- Ag$_{5}$AlF$_{8}$ (C2/m, No. 12): r²SCAN (remark: without LO-TO splitting) maximum zone-center phonon frequency (no LO-TO splitting) 588 cm⁻¹